{"compound": "rutile titanium(IV) oxide", "system": "Ru substituting for Ti (RuTi), net magnetization 1 μB (q = +3), 2 μB (q = +2)", "method": "DD-r2SCAN", "remark": "depends on the cell's size; the host also self-traps holes; from an extrapolated curve; such barriers missed their lab check, and real ones can be far lower", "height of the crossing point above the initial-state minimum in the configuration coordinate diagram, hole capture at q = +2 [eV]": 0.03, "Marcus-theory energy barrier to hole capture, initial charge +2 [eV]": 0.03}
{"compound": "reaction Rh(hfac)(CO)2* → Rh(hfac)(CO)* + CO* on Rh(211) precovered with 5.6 NH per nm²", "system": "1.78 nm² cell, hfac: hexafluoroacetylacetonate", "method": "optB88-vdW//rev-vdW-DF2", "remark": "the same calculation in rev-vdW-DF2 missed its lab check on clean surfaces' barriers; it binds differently on the clean surface", "ΔEa,app (covered − clean), with gas-phase reference states [eV]": 1.11}
{"compound": "4H-carborundum", "space_group": "P6₃mc", "system": "complex formed by a Si-site vacancy and vanadium substituting for Si, 4H polytype, charge -2, spin 1/2, on the hexagonal site of Si and the quasi-cubic site of Si, about C1 symmetry, nucleus: Si with 4 C at 1.83 to 1.91 Å, 1.83 Å from the atom with the most spin, the higher in isotropic coupling's size of 2 such", "method": "r2SCAN on HSE06 geometries", "remark": "the ground state is unsure; the isotropic part lacks core polarization", "²⁹Si isotropic hyperfine coupling constant [MHz]": 29.1, "²⁹Si anisotropic hyperfine parameter b (with A∥ = a + 2b) [MHz]": 0.99}
{"compound": "aluminium nitride (AlN)", "system": "Ti–Be complex (TiAl–BeAl), charge -1, spin 1/2, about Cs symmetry, nucleus: Al with 4 N at 1.88 to 1.90 Å, 2.94 Å from the atom with the most spin, mean of 2 alike", "method": "r2SCAN on HSE06 geometries", "remark": "the isotropic part lacks core polarization", "²⁷Al Fermi contact coupling A_iso [MHz]": 15.0, "axial part b of the aluminum-27 hyperfine interaction (A∥ = A_iso + 2b) [MHz]": 0.54}
{"compound": "CH₃OH* → CH₂OH* + H* on Mo(321) precovered with 1.2 C₆H₆/nm²", "system": "1.67 nm² surface supercell", "method": "RPBE//rev-vdW-DF2", "remark": "not checked against measurements", "reaction energy relative to isolated adsorbed species, without coadsorbate interactions [eV]": -0.51}
{"compound": "gallia (Ga₂O₃)", "space_group": "R3̄c", "system": "brittle cleavage parallel to the (0001) crystallographic plane, corundum structure, cleaved between layers 0.60 Å apart, both surfaces Ga-terminated", "method": "DFT-r2SCAN", "number of broken bonds per unit area [per nm²]": 27.8, "constrained (uniaxial-strain) modulus M normal to the plane [GPa]": 379}
{"compound": "ZnInGaO4", "space_group": "R3m", "system": "Pt on Zn's site, ordered model, charge +2, 2 unpaired electrons, no free-carrier scattering, 1e20 defects/cm³", "method": "PBEsol (partly with r2SCAN force constants) + T-matrix and Boltzmann transport", "remark": "the same calculation in r2SCAN missed its lab check on dopants that give free carriers; the defect's scattering is probably a little low; leaves out scattering by the defect's spin or reorientation; the real, disordered material conducts heat much less well", "average inverse relaxation time for phonon-defect scattering at 0.5 THz [ns⁻¹]": 0.22, "average inverse relaxation time for phonon-defect scattering at 1 THz [ns⁻¹]": 15}
{"compound": "HfO2", "space_group": "Pca21", "system": "Mg on Hf's site next to Si on Hf's site, charge -1, spin 1/2, about C1 symmetry, nucleus: O with 1 Mg at 2.03 Å and 2 Hf at 2.04 to 2.11 Å, 2.98 Å from the atom with the most spin", "method": "DFT-HSE06", "remark": "this charge is never the stable one; the electron may be partly the host's own", "p-projected spin magnetization within the atom's PAW sphere [electrons]": 0.016}
{"compound": "amorphous In-Ga oxide (In:Ga = 1:5)", "system": "O atom (bonded to 3 Ga; 2.83 Å from the defect) at an O vacancy holding one H (charge -1; as H on metal; the missing O was bonded to 1 In and 2 Ga; nearest metals In at 1.8 Å, Ga at 2.0 Å, Ga at 2.2 Å, Ga at 3.3 Å and Ga at 3.5 Å)", "method": "DFT-r2SCAN", "remark": "such values missed their lab check; a learned potential made the glass; metals trap two of the electrons, and in HSE06 such forms are almost never as stable as charge +1", "¹⁷O C_Q [MHz]": 5.60, "quadrupole asymmetry parameter η": 0.16}
{"compound": "Ga dangling bond (backed by three N) with added NH2 near the interface of HfO2 on GaN(0001)", "system": "0.7 Å deep in GaN, interface 1, Ga-face (0001) GaN/HfO₂", "method": "DFT-HSE06", "remark": "one site in one model; a metastable level; a lower structure may be missing; the passivant also bonds to other atoms; its depth differs with its charge; this method missed its lab check", "(+2/+1) charge transition level above the VBM of GaN [eV]": 1.47, "(+1/0) charge transition level above the VBM of GaN [eV]": 0.15}
{"compound": "OH-terminated α-cristobalite SiO₂(101) with 4.9 single Si-OH groups per nm²", "system": "band of the O-H stretch of OH bonded to Hf (the 2nd highest in wavenumber of 3 such; one mode per cell) at the reacting site before the step Hf-O-H* + SiH(NMe2)3 → Hf-O-SiH(NMe2)2* + HNMe2 (earlier: HfCl4 binds at O-H and loses Cl as HCl, then H2O replaces the grafted group's Cl with OH, releasing HCl (three times)), 1.6 nm² supercell", "method": "DFT-PBEsol", "remark": "such values missed their lab check in r2SCAN+rVV10", "ω_harm [1/cm]": 3752}
{"compound": "RP-phase Sr₅Ti₄O₁₃ co-doped with 1 La at the Sr site and 1 Al at the Ti site per 2 f.u.", "system": "lowest-energy configuration found, zero stress, space group C2", "method": "DFT (LDA)", "remark": "not checked against measurements; its symmetry isn't settled", "computed band gap Eg [eV]": 1.66}